reaction C2* → 2 C* on Sc/Si-terminated ScSi(010) (axes c < a < b) | r2SCAN+rVV10//rev-vdW-DF2 (remark: the same calculation in rev-vdW-DF2 missed its lab check) | forward barrier E_a,fwd, referenced to the adsorbed reactant: 2.66 eV
the gas-phase ligand exchange MoO2F2 + Al(CH3)2Cl → MoO2ClF + Al(CH3)2F | collision-limit rate theory on CCSD(T)//ωB97X-D3(BJ) (remark: not checked against measurements; no saddle was found, and the real rate may be far lower) | base-10 logarithm of an upper limit to the limiting high-pressure rate constant k_∞ in cm³ molecule⁻¹ s⁻¹ at 100 °C: -9.5 | base-10 logarithm of an upper limit to the limiting high-pressure rate constant k_∞ in cm³ molecule⁻¹ s⁻¹ at 200 °C: -9.5 | base-10 logarithm of an upper limit to the limiting high-pressure rate constant k_∞ in cm³ molecule⁻¹ s⁻¹ at 300 °C: -9.4 | base-10 logarithm of an upper limit to the limiting high-pressure rate constant k_∞ in cm³ molecule⁻¹ s⁻¹ at 400 °C: -9.4
the aqueous cleavage of the Si-N bond of Si(OH)3-NHSiH3 (a cluster model of silicon nitride) by F⁻ with NH4⁺, 3 further explicit waters, etchant at 1 mol/L, its parts already together, associative path | LC-ωPBE-D3(BJ)/SMD//B3LYP-D4 (remark: this method missed its lab check; the change with temperature is unreliable; ωB97M-V's Si-N barriers are far below those from measured etch rates) | log₁₀(k_TST/s⁻¹) per bond (80 °C, [preassociated etchant] = 1 M): 4.8
TiO2 in the rutile structure, (111) film clamped to the lattice of MoO2, space group C2/c | HSE06 on r2SCAN+rVV10 geometries (remark: not checked against measurements) | calculated band gap: 3.62 eV
the gas-phase reaction MoOI4 → MoI4 + O | rev-vdW-DF2//PBE0-D3(BJ) (remark: not checked against measurements) | reaction enthalpy at 298 K: 536.8 kJ/mol
gas-phase dissociative ionization e⁻ + SiMe3(iPr) → SiMe2(iPr)⁺ + CH3 + 2 e⁻ | PBE0-D3(BJ)//ωB97X-D3(BJ) (remark: not checked against measurements) | reaction threshold energy from thermochemistry at 0 K: 9.91 eV
fcc Rh(111) / 7 atomic planes of Ta-terminated WC-type TaN(0001) / fcc Rh(111) junction, listed from the bottom up, matched at 16:13:16 surface cells, strained by up to 1%, each crystal's close-packed rows turned from the last one's by 14° then 14°, the two leads twinned | PBEsol (remark: the same calculation in r2SCAN missed its lab check; an idealized interface) | work of adhesion between the TaN and the upper Rh: 5.95 J m⁻²
wurtzite AlN with Mg on 8.33% of the cation sites and Hf on 8.33% of the cation sites, stress-free, one quasi-random Al40Mg4Hf4N48 cell, uniform polarization reversal through the layered hexagonal structure | LDA (remark: the same calculation in r2SCAN+rVV10 missed its lab check; real films switch at far lower fields) | E_c,int from the path's maximum slope, forward direction: 18.2 MV/cm | E_c (intrinsic, max. path slope, backward): 17.1 MV/cm